Simulation summary

Formula; Symmetry; Theory; Remark; Result
ordered Hg0.5Zn0.5S; Cm, no. 8; r2SCAN+SOC; The undoped crystal's own electrons and holes change the coefficient by 10 μV/K or more up to 10¹⁸ per cm³ at 900 K, and the second set's often at heavier doping and lower temperature too. Those values hang on the gap, and on giving electrons and holes the same relaxation time. r2SCAN usually makes a gap too narrow. HSE06 gives these bands a gap of 1.52 eV; "thermoelectric power of the undoped crystal at 600 K with density-of-states scattering -740 uV/K; thermoelectric power of the undoped crystal at 900 K with density-of-states scattering -486 uV/K"
Ba3Sc2S6; I4/mmm, no. 139; HSE06+SOC; -; thermoelectric power of the undoped crystal at 900 K with density-of-states scattering 296 uV/K